AuBe5-type LuCu5, Cu-site Zn (Zn_Cu) (6-fold site), substitution level 1/20 by r²SCAN → electronic density of states near the Fermi level (within about 0.4 eV) 0.455 states/eV per atom
BaNaP6 in Cm, Na-site Ta (Ta_Na), substitution level 1/4 by r²SCAN → electronic density of states near the Fermi level (within about 0.4 eV) 0.245 states/eV per atom
SnSi4Ge3C2 in Imm2 by DFT-LDA → electronic density of states near the Fermi level (within about 0.4 eV) 0.160 states/eV per atom
ThCr2Si2-type YIr2Si2 by RPBE → electronic density of states near the Fermi level (within about 0.4 eV) 0.322 states/eV per atom
ruthenium dioxide (RuO2) in P4_2/mnm, neutral interstitial C (C_i), 24-atom host supercell by GGA-PBE → electronic density of states near the Fermi level (within about 0.4 eV) 0.527 states/eV per atom
tantalum carbide (TaC) in I4/mmm, neutral interstitial O (O_i), 32-atom supercell at -1.6% (001) epitaxial strain by GGA-PBE → electronic density of states near the Fermi level (within about 0.4 eV) 0.295 states/eV per atom
ordered Ge0.5Si4.5C in Pm, neutral interstitial Cu (Cu_i), 24-atom host supercell by GGA-PBEsol → electronic density of states near the Fermi level (within about 0.4 eV) 0.150 states/eV per atom
HfTiGeSi3 in C2, Ge-site Sb (Sb_Ge), x_Sb = 16.7% by r²SCAN → electronic density of states near the Fermi level (within about 0.4 eV) 0.304 states/eV per atom
CuAl4 in I4/mmm, Cu-site Ni (Ni_Cu), substitution level 1/5 by DFT-LDA → electronic density of states near the Fermi level (within about 0.4 eV) 0.324 states/eV per atom
TiHfNbC3 in P3m1, neutral Nb on the Hf site (Nb_Hf), 24-atom host supercell by GGA-PBEsol → electronic density of states near the Fermi level (within about 0.4 eV) 0.277 states/eV per atom
Hf4CN3 in Cmmm, neutral Hf vacancy (V_Hf) (next to 1 C and 5 N), 32-atom host supercell by DFT-LDA → electronic density of states near the Fermi level (within about 0.4 eV) 0.214 states/eV per atom
Ga3AlN2P2 in P3m1 by PBE+D3(BJ) → electronic density of states near the Fermi level (within about 0.4 eV) 0.074 states/eV per atom
Sn2GeS2Se3Te, sheet by GGA-PBE (remark: doubtful) → electronic density of states near the Fermi level (within about 0.4 eV) 0.184 states/eV per atom
Ti2HfCN2 in P3m1, V substituting for Ti (next to 3 C and 3 N), 12.5% V by vdW-DF-cx → electronic density of states near the Fermi level (within about 0.4 eV) 0.379 states/eV per atom
C15 HfW2, W-site Re (Re_W), substitution level 1/16 by r²SCAN → electronic density of states near the Fermi level (within about 0.4 eV) 0.397 states/eV per atom
YCo3B2 in P6/mmm, neutral Y vacancy (V_Y), 36-atom host supercell by AM05 → electronic density of states near the Fermi level (within about 0.4 eV) 0.732 states/eV per atom